Simulation summary

With PBEsol, we obtain for monoclinic Zn4SSe2Te [Pm] a bulk elastic modulus of 63 GPa.
With PET-OMAD-S (machine-learned potential), we obtain for rhombohedral In3Ga4N2As5 [R3m] a bulk elastic modulus of 71 GPa.
Calculations on rhombohedral niobium ruthenium nickel silicide Nb2RuNiSi2 [R-3m] with MACE-MPA-0 (machine-learned potential) yield a bulk elastic modulus of 131 GPa.
With PET-OMat-S (machine-learned potential), we obtain for B2 AuY [Pm-3m] a bulk elastic modulus of 82 GPa.
Calculations on CaHgOS [P63mc] with SevenNet-0 (machine-learned potential) yield a bulk elastic modulus of 68 GPa.
Calculations on cubic sodium calcium lanthanum selenide Na3CaLaSe4 [P-43m] with SevenNet-l3i5 (machine-learned potential) yield a bulk elastic modulus of 37 GPa.
Calculations on trigonal Bi6Te5Se [P3m1] with PET-OMAD-S+D3(BJ) (machine-learned potential) yield a bulk elastic modulus of 44 GPa.
Calculations on trigonal manganese iron copper germanide MnFe2CuGe2 [P3m1] with MACE-MPA-0 (machine-learned potential) yield a bulk elastic modulus of 115 GPa.
Calculations on tetragonal calcium titanium zirconium oxide Ca2TiZrO6 [P4/mmm] with SevenNet-l3i5 (machine-learned potential) yield a bulk elastic modulus of 167 GPa.
With PET-OMat-S (machine-learned potential), we obtain for rhombohedral intermetallic IrCo2Ni [R-3m] (remark: not the ground state) a bulk elastic modulus of 203 GPa.
With MACE-MPA-0 (machine-learned potential), we obtain for GdScSi4 [I-4m2] a bulk elastic modulus of 85 GPa.
Calculations on monoclinic intermetallic Ni2Cu3Al3 [C2/m] with EAM (force field) (remark: doubtful: it relaxed to a cell whose proportions differ from the given one's by over 8%) yield a bulk elastic modulus of 84 GPa.
With SevenNet-l3i5 (machine-learned potential), we obtain for tetragonal yttrium scandium indium nitride YScIn2N4 [I4/mmm] a bulk elastic modulus of 160 GPa.
Calculations on Cd4HgSe5 [Cm] with MACE-MPA-0+D3(BJ) (machine-learned potential) yield a bulk elastic modulus of 44 GPa.
Calculations on monoclinic ordered InP0.75As0.25 [Pm] with PBEsol yield a bulk elastic modulus of 64 GPa.
With PBE, we obtain for trigonal MgZn2SSe2 [P-3m1] a bulk elastic modulus of 71 GPa.
Calculations on hexagonal hafnium aluminum carbide Hf4AlC3 [P63/mmc] with PET-OMAD-S (machine-learned potential) yield a bulk elastic modulus of 160 GPa.
With RPBE, we obtain for rhombohedral AgHF2 [R-3m] a bulk elastic modulus of 29 GPa.
Calculations on rock-salt ScBi with PBEsol yield a bulk elastic modulus of 66 GPa.
Calculations on cubic SnSiO3 [Pm-3m] with r2SCAN yield a bulk elastic modulus of 229 GPa.
Calculations on wurtzite InAs with BLYP yield a bulk elastic modulus of 38 GPa. In experiments on InAs (F-43m), the bulk modulus is 61 GPa.
Calculations on cubic ordered In0.25Ga0.75N [Pm-3m] with SevenNet-0 (machine-learned potential) yield a bulk elastic modulus of 255 GPa.
Calculations on TiMoN2 [P3m1] with SevenNet-l3i5 (machine-learned potential) yield a bulk elastic modulus of 260 GPa.
With PBEsol, we obtain for cubic ordered Hf0.75Zr0.25C [Pm-3m] (keeping the Hf3TaC4 lattice) a bulk elastic modulus of 295 GPa.